First-principles data

formula, space group, method, remark, enthalpy of formation [eV/atom], observed
Mn23B2C4, Imm2, DFT-PBE, -, -0.1, -
Ti4Si3O, #65, MACE-MPA-0 (machine-learned potential), -, -0.9, -
SrBaSbCl, #160, rev-vdW-DF2, -, -1.7, -
MgRh6Pd, C2/m, DFT-PBEsol, -, -0.1, -
Mn3CoRuGe3, P6322, DFT-PBEsol, -, -0.1, -
AgAu4La, #216, DFT-PBEsol, -, -0.5, -
MnP-type palladium monosilicide, -, rev-vdW-DF2, -, -0.5, "formation enthalpy = -57.8 kJ/mol, or -0.3 eV/atom"
C2H4P4, Cc, r2SCAN+rVV10, doubtful: it includes the strain energy of another functional's geometry, 0.1, -